Simulation summary

At the optB86b-vdW level, tetragonal K2MgSbI (space group P4/nmm) (remark: the crystal is unstable) shows a ΔE for release of solid I of 2.97 eV per I atom.